RbInOSe (Pmc2₁) by r²SCAN + spin-orbit coupling => valence-band spin splitting 12 meV, VB spin-splitting coefficient α 0.10 eV Å, spin splitting of the conduction band 0.00 meV, spin-splitting strength α in the conduction band 0.10 eV Å
C₁₂H₁₂N₂O₈U (P1̄) by r²SCAN + spin-orbit coupling => valence-band spin splitting 0.00 meV, VB spin-splitting coefficient α 0.00 eV Å, spin splitting of the conduction band 0.00 meV, spin-splitting strength α in the conduction band 0.00 eV Å
Ba₆ZrO₈ (Fm3̄m) by r²SCAN + spin-orbit coupling => valence-band spin splitting 0.00 meV, VB spin-splitting coefficient α 0.00 eV Å, spin splitting of the conduction band 0.00 meV, spin-splitting strength α in the conduction band 0.00 eV Å
KCdGeAs2 (P-1) by r²SCAN + spin-orbit coupling => valence-band spin splitting 0.00 meV, VB spin-splitting coefficient α 0.00 eV Å, spin splitting of the conduction band 0.00 meV, spin-splitting strength α in the conduction band 0.00 eV Å
NaMoSbO5 (P21/c) by r²SCAN + spin-orbit coupling => valence-band spin splitting 0.00 meV, VB spin-splitting coefficient α 0.00 eV Å, spin splitting of the conduction band 0.00 meV, spin-splitting strength α in the conduction band 0.00 eV Å
CsYSeS (P6₃mc) by r²SCAN + spin-orbit coupling => valence-band spin splitting 0.00 meV, spin splitting of the conduction band 0.00 meV
C₆H₆N₂S (P2₁/c) by r²SCAN + spin-orbit coupling => valence-band spin splitting 0.00 meV, VB spin-splitting coefficient α 0.00 eV Å, spin splitting of the conduction band 0.00 meV, spin-splitting strength α in the conduction band 0.00 eV Å
natroxalate (Na₂C₂O₄) by r²SCAN + spin-orbit coupling => valence-band spin splitting 0.00 meV, VB spin-splitting coefficient α 0.00 eV Å, spin splitting of the conduction band 0.00 meV, spin-splitting strength α in the conduction band 0.00 eV Å
Na₄LiBiO₅ (C2/m) by r²SCAN + spin-orbit coupling => valence-band spin splitting 0.00 meV, VB spin-splitting coefficient α 0.00 eV Å, spin splitting of the conduction band 0.00 meV, spin-splitting strength α in the conduction band 0.00 eV Å
C₂₄H₁₆Cl₄I₂N₄O₄Ru₂ (P1̄) by r²SCAN + spin-orbit coupling => valence-band spin splitting 0.00 meV, VB spin-splitting coefficient α 0.00 eV Å, spin splitting of the conduction band 0.00 meV, spin-splitting strength α in the conduction band 0.00 eV Å
K2Tl2PtO6 (C2/m) by r²SCAN + spin-orbit coupling => valence-band spin splitting 0.00 meV, VB spin-splitting coefficient α 0.00 eV Å, spin splitting of the conduction band 0.00 meV, spin-splitting strength α in the conduction band 0.00 eV Å
IrSbP (P2₁/c) by r²SCAN + spin-orbit coupling => valence-band spin splitting 0.00 meV, VB spin-splitting coefficient α 0.00 eV Å, spin splitting of the conduction band 0.00 meV, spin-splitting strength α in the conduction band 0.00 eV Å